1. Ga2AlPAs2 in Imm2, (010) surface, 5.9 Å thin film: HSE06@PBE calculated smallest direct gap 1.329 eV
2. MgPb2S2Se in P3m1, substitutional antimony impurity at the selenium site (Sb_Se), sublattice concentration 1/4: GGA-PBEsol substitution energy 2.4 eV
3. RbNaMgO2, (001)-oriented slab, slab thickness of about 9 Å, indexed in the ordered cell, Rb atoms nearest the surface replaced with Cs: DFT-LDA electron affinity 1.9 eV
4. U3FePt2Ga3 in P-6: DFT-LDA calculated band gap 0.0 eV
5. ramsdellite-type TiO2, substitutional calcium impurity at the titanium site (Ca_Ti), 6.25% Ca doping: DD-PBE0 calculated widest gap near the Fermi level 3.128 eV, calculated gap between filled and empty levels 0.000 eV, largest spin moment on one atom 0.176 μB [measured: undoped TiO2 (phase not stated): band gap 3.03 eV (0 K, direct)]
6. Co4Ni3 in Immm: vdW-DF2 density of states within about 0.2 eV of the Fermi level 1.063 states/eV per atom, spin polarisation near the Fermi level -71.36 %, largest spin moment on one atom 1.623 μB
7. CuIrRu8Ni6 in C2/m: r2SCAN+rVV10 energy of formation 0.2 eV per atom
8. L21 CrCo2Ga, substitutional zinc impurity at the gallium site (Zn_Ga), sublattice concentration 1/8: BEEF-vdW density of states within about 0.4 eV of the Fermi level 1.068 states/eV per atom, spin polarisation near the Fermi level 74.07 %, net spin moment of the cell 23.44 μB, largest spin moment on one atom 1.547 μB
9. CsNa2H2F in Immm, neutral fluorine monovacancy (V_F), simulation box of 30 atoms: r2SCAN meta-GGA net spin moment of the cell 1 μB, largest spin moment on one atom 0.023 μB
10. In4P3As in Pm, neutral In vacancy (site 8 of 8), 32-atom cell: GGA-PBEsol calculated gap between filled and empty levels 0.000 eV
11. rutile RuO2: r2SCAN meta-GGA density of states within about 0.2 eV of the Fermi level 0.512 states/eV per atom
12. Sr2AlBiO6 in I4/m: MACE-MPA-0 (machine-learned potential) energy of formation -2.4 eV per atom
13. Fe4Ir, (110)-oriented slab, parent-cubic {310} orientation, thickness of about 9 Å, with replacement of the outermost iron by ruthenium: r2SCAN meta-GGA (remark: doubtful) work function 4.2 eV
14. MgZr2Pt in P4mm: GGA-PBEsol lowest optical phonon at the zone centre (negative if imaginary) 112.3 cm⁻¹
15. Ta4Se3S5 in Cm: r2SCAN+D3(BJ) volume 21 Å³ per atom
16. CdSnSiO5 in C2/c, Ga substituting for Si, 1 in 4: r2SCAN meta-GGA net spin moment of the cell 1 μB, largest spin moment on one atom 0.253 μB
17. LaSn in Cmcm, (001) surface, 11.0 Å thin film: HSE06 hybrid DFT density of states within about 0.2 eV of the Fermi level 0.613 states/eV per atom
18. VNi6Si in P4/mmm, neutral vanadium on the nickel site (next to 8 Ni, 2 Si and 2 V), simulation box of 32 atoms: r2SCAN+rVV10 density of states within about 0.4 eV of the Fermi level 0.786 states/eV per atom
19. CaNi3Sb2 in C2/m, (100) surface, 7.1 Å thin film: r2SCAN meta-GGA density of states within about 0.2 eV of the Fermi level 0.798 states/eV per atom
20. WO2 in Fm-3m, (110) surface, 8.6 Å film: GGA-PBEsol work function 4.1 eV [measured: WO2 (P21/c): work function 4.95 eV]
21. MgSiO3 post-perovskite in Cmcm, (110) surface, 10.3 Å thin film: r2SCAN+rVV10 surface energy 1.9 J/m²
22. Y2C3N6 in P-1, substitutional rhodium impurity at the yttrium site (Rh_Y), sublattice concentration 1/6: SG4 calculated widest gap near the Fermi level 0.926 eV, calculated gap between filled and empty levels 0.926 eV
23. Hf2CuAs4 in P-4m2, substitutional nickel impurity at the copper site (Ni_Cu), sublattice concentration 1/4: r2SCAN meta-GGA lattice constant a 3.754 Å, lattice constant c 8.947 Å, mean distance from the doped site to its 4 nearest neighbours 2.325 Å, change in volume per atom -1.185 %
24. Ti4Pt4Ge3Si in R3m, neutral germanium monovacancy (V_Ge) (site 3 of 3), relative to the pure elements, supercell of 36 atoms: HSE06 hybrid DFT (remark: doubtful: it includes the strain energy of another functional's geometry) defect formation energy 4.5 eV